Crystal & Symmetry & Case & Method & Remark & Result \\
\hline
TiCs2Br4Cl2 & No. 139 & - & DD-RSH-CAM+SOC & - & computed band gap 4.33 eV \\
Sc4PSe3 & No. 221 & +2% biaxial strain in the (111) plane, other dimensions held & HSE & - & density of states within about 0.2 eV of the Fermi energy 0.488 states/eV per atom; total energy per atom referenced to zero strain 10.22 meV atom⁻¹; mean biaxial stress (tension positive) 3.966 GPa \\
GaIn2 & No. 12 & - & GGA-PBEsol & - & formation enthalpy 0.03 eV atom⁻¹ \\
MnIr2Ga & P4/mmm & - & r2SCAN+rVV10 & - & density of states within about 0.2 eV of the Fermi energy 0.487 states/eV per atom; electron spin polarization in an energy window around EF 82.07 %; maximum site-projected spin moment 3.713 μ_B \\
SnZn3Se2Te2 & Amm2 & - & GGA-PBEsol & - & K0 46 GPa \\
In4GaAsN4 & No. 8 & - & r2SCAN+SOC & - & density of states within about 0.4 eV of the Fermi energy 0.074 states/eV per atom \\
Cr2Rh & Fd-3m & - & HSE & without LO-TO splitting & highest optical phonon frequency at Γ 293 cm-1 \\
NbPt2 & Immm & +1.5% shear strain between [100] and [001] & PET-OMAD-S (machine-learned potential) & - & total energy per atom referenced to zero strain 0.833 meV atom⁻¹; stress in shear 1.122 GPa \\
Hf2BSe & R3m & on the lattice of Hf2CSe & HSE & - & density of states within about 0.2 eV of the Fermi energy 0.312 states/eV per atom; mean Fermi velocity ⟨vF⟩ 5.685 10⁵ m/s \\
HgNiYGe2 & No. 119 & +1.5% biaxial strain in the (001) plane & MACE-MPA-0 (machine-learned potential) & - & total energy per atom referenced to zero strain 2.810 meV atom⁻¹; mean biaxial stress (tension positive) 1.509 GPa \\
CsRbAu2Te2Se4 & C2 & +0.5% uniaxial strain along [100] & HISS & - & computed band gap 2.01 eV \\
AgGaCl3Br & P1 & -2% uniaxial strain along [100] & GGA-PBEsol & without LO-TO splitting & highest optical phonon frequency at Γ 353 cm-1 \\
ordered K0.5Li1.5O & No. 224 & - & r²SCAN & - & CBM effective mass 0.55 m_e \\
ordered Cd0.6Zn0.4Te & No. 44 & - & Stillinger-Weber (force field) & - & K0 48 GPa \\
Al2Co2Ti & No. 139 & - & GGA-PBEsol & - & K0 153 GPa \\
SrNiCu2 & R3m & - & PET-OMat-S (machine-learned potential) & - & elastic stiffness constant C44 12.97 GPa; Poisson's ratio (Voigt–Reuss–Hill average) 0.308; vL (polycrystal) 4.032 km/s; S-wave velocity of the polycrystalline material 2.125 km/s; Debye temperature ΘD from the average sound velocity 263.0 K \\
half-Heusler PtMgSb & - & - & sX-LDA & - & computed band gap 0.00 eV \\
Pt2W & No. 71 & +2% biaxial strain in the (001) plane & HSE12 & - & computed band gap 0.00 eV \\
Zn2AgCu2Ca & No. 164 & - & r²SCAN & - & computed band gap 0.00 eV \\
HfAg2Br6 & No. 162 & - & r2SCAN+rVV10 & doubtful & CBM effective mass 0.92 m_e \\
ordered NaSn0.5Ge0.5Cl3 & No. 146 & on the lattice of Na2SnGeBr6 & GGA-PBEsol & without LO-TO splitting & highest optical phonon frequency at Γ 287 cm-1 \\
Al2LiY3 & No. 123 & - & HSE & - & cell volume per atom 24.2 Å^3/atom \\
Sc3S4 & I4/mmm & - & vdW-DF2 & - & cell volume per atom 21.1 Å^3/atom \\
AlInO3 & No. 11 & - & HSE & - & softest optical mode frequency at q = 0 (negative if unstable) 86.40 cm-1 \\